NbMo3 (space group R-3m) by PET-OMAD-S (machine-learned potential) → compression modulus 234 GPa